With PET-MAD-S 1.6 (machine-learned potential), we obtain for Cs₅AgCl₄ in I4/mmm a bulk modulus of 13 GPa. With PBEsol0+SOC, we obtain for PtS in P4₂/mmc (uniaxial ε_[100] = -1.5%, ε⊥ = 0) an energy relative to the unstrained cell of 3.003 meV/atom and a uniaxial stress, positive in tension of -3.566 GPa. Calculations on Rb₂Mg₂PSb in P4mm with BLYP (remark: doubtful) yield a static dielectric constant of 14.1. Calculations on BaZnAl₃ in I4mm with r2SCAN+SOC yield a volume of 22.7 Å³ per atom. With hybrid DFT (HSE06), we obtain for GaAl₂As₃ in Imm2 (4 GPa) a calculated smallest direct gap of 2.407 eV. Calculations on KO₃ in P2₁ with HSE12 (remark: doubtful: differences from other cells or methods may come from unequal k-meshes, smearings or other settings) yield a lowest optical phonon at the zone centre (negative if imaginary) of -941.2 cm⁻¹. With DFT (PBEsol), we obtain for TaNb2N in Cmmm a density of states within about 0.2 eV of the Fermi level of 0.637 states/eV per atom and a mean Fermi velocity of 3.880 10⁵ m/s. Calculations on BeCd₃O₄ in I-42m with DFT (r2SCAN) yield a formation energy of -1.56 eV per atom.